DFT results

We ran PBEsol+DMFT on Ti₆CN₂ (P4₂/mnm, No. 136) and found that its largest long-lived d-shell local moment in the paramagnetic state is 0.077 μB, its largest instantaneous d-shell magnetic moment is 1.574 μB and its mass enhancement m*/m is 1.186.

We ran PBEsol+DMFT on TiCoSi₄ (R3̄m, No. 166) and found that its largest long-lived d-shell local moment in the paramagnetic state is 0.097 μB, its largest instantaneous d-shell magnetic moment is 1.627 μB and its mass enhancement m*/m is 1.120.

When TiCo₆Sn₆(101̄1) (P6/mmm, No. 191) (4.0 Å film) is calculated with PBEsol+DMFT, the largest long-lived d-shell local moment in the paramagnetic state is 0.848 μB and the largest instantaneous d-shell magnetic moment is 1.762 μB.

We ran PBEsol+DMFT on Ru substituting for Co (site 3 of 4) in Rh3Co4 (R3m) (25% Ru) and found that its largest long-lived d-shell local moment in the paramagnetic state is 0.913 μB and its largest instantaneous d-shell magnetic moment is 1.690 μB.

When Ir₃CoSi₂ (Pmc2₁, No. 26) is calculated with PBEsol+DMFT, the largest long-lived d-shell local moment in the paramagnetic state is 0.494 μB and the largest instantaneous d-shell magnetic moment is 1.478 μB.

We ran PBEsol+DMFT on HfFe₄Ge₂ (P4₂/mnm, No. 136) and found that its largest long-lived d-shell local moment in the paramagnetic state is 1.256 μB and its largest instantaneous d-shell magnetic moment is 2.115 μB.

When the (100) surface of D022 NbAl3 (I4/mmm) (3.8 Å film) is calculated with PBEsol+DMFT, the largest long-lived d-shell local moment in the paramagnetic state is 0.245 μB, the largest instantaneous d-shell magnetic moment is 1.782 μB and the mass enhancement m*/m is 1.080.

When Ti2Rh6B (Fm-3m) is calculated with PBEsol+DMFT, the largest long-lived d-shell local moment in the paramagnetic state is 0.086 μB and the largest instantaneous d-shell magnetic moment is 1.549 μB.

When a neutral C vacancy in VW3CN3 (P3m1) (32-atom cell) is calculated with PBEsol+DMFT, the largest long-lived d-shell local moment in the paramagnetic state is 0.174 μB and the largest instantaneous d-shell magnetic moment is 1.758 μB.

When Hf₆VCN₆ (I4/mmm, No. 139) is calculated with PBEsol+DMFT, the largest long-lived d-shell local moment in the paramagnetic state is 0.600 μB and the largest instantaneous d-shell magnetic moment is 1.866 μB.

When KGeVCl₆ (P312, No. 149) is calculated with PBEsol+DMFT, the largest long-lived d-shell local moment in the paramagnetic state is 2.024 μB and the largest instantaneous d-shell magnetic moment is 2.234 μB.

When the (10-10) surface of Ti6N2O (P-31m) (4.5 Å film) is calculated with PBEsol+DMFT, the largest long-lived d-shell local moment in the paramagnetic state is 0.171 μB, the largest instantaneous d-shell magnetic moment is 1.559 μB and the mass enhancement m*/m is 1.237.

We ran PBEsol+DMFT on ScMnFeCoC (Pmmm, No. 47) and found that its largest long-lived d-shell local moment in the paramagnetic state is 1.352 μB, its largest instantaneous d-shell magnetic moment is 2.244 μB and its mass enhancement m*/m is 2.553.

We ran PBEsol+DMFT on LuY₂Fe₃Co₆ (R3̄m, No. 166) and found that its largest long-lived d-shell local moment in the paramagnetic state is 1.993 μB and its largest instantaneous d-shell magnetic moment is 2.427 μB.

When a (112̄0)-oriented slab of MnCuGa (about 8 Å thick, with Li for the outermost Cu) is calculated with PBEsol+DMFT, the largest long-lived d-shell local moment in the paramagnetic state is 3.387 μB and the largest instantaneous d-shell magnetic moment is 3.552 μB.

When VMo4Si10 (I4/mmm) is calculated with PBEsol+DMFT, the largest long-lived d-shell local moment in the paramagnetic state is 0.184 μB and the largest instantaneous d-shell magnetic moment is 1.816 μB.

When a rhodium substitutional on tungsten in CaWO₄ (I4₁/a, No. 88) (12.5% Rh) is calculated with PBEsol+DMFT, the largest long-lived d-shell local moment in the paramagnetic state is 0.556 μB and the largest instantaneous d-shell magnetic moment is 1.528 μB.

When La₄CoTe₂ (I4/mmm, No. 139) is calculated with PBEsol+DMFT, the largest long-lived d-shell local moment in the paramagnetic state is 0.052 μB, the largest instantaneous d-shell magnetic moment is 1.368 μB and the mass enhancement m*/m is 1.031.

When an atomically thin sheet of TaNi₂Te₂ (Pnma, No. 62) (1 layer) is calculated with PBEsol+DMFT, the largest long-lived d-shell local moment in the paramagnetic state is 0.058 μB, the largest instantaneous d-shell magnetic moment is 1.014 μB and the mass enhancement m*/m is 1.175.

When the (001) surface of NiAu (P4/nmm) (13.9 Å film) is calculated with PBEsol+DMFT, the largest long-lived d-shell local moment in the paramagnetic state is 0.438 μB, the largest instantaneous d-shell magnetic moment is 1.035 μB and the mass enhancement m*/m is 2.798.

When Sc2VIr5B2 (P4/mbm) is calculated with PBEsol+DMFT, the largest long-lived d-shell local moment in the paramagnetic state is 0.746 μB and the largest instantaneous d-shell magnetic moment is 1.918 μB.

When an oxygen substitutional on sulfur (site 2 of 3) in Cr₅S₈ (C2/m, No. 12) (1 in 16) is calculated with PBEsol+DMFT (remark: not the ground state), the largest long-lived d-shell local moment in the paramagnetic state is 3.104 μB and the largest instantaneous d-shell magnetic moment is 3.351 μB.

We ran PBEsol+DMFT on an osmium substitutional on iron (site 2 of 3) in Hf₆Fe₅Ni (C2/m, No. 12) (1 in 10) and found that its largest long-lived d-shell local moment in the paramagnetic state is 0.306 μB and its largest instantaneous d-shell magnetic moment is 1.683 μB.

When a neutral fluorine interstitial in CaInVF₆ (P312, No. 149) (27-atom cell) is calculated with PBEsol+DMFT, the largest long-lived d-shell local moment in the paramagnetic state is 1.959 μB and the largest instantaneous d-shell magnetic moment is 2.102 μB.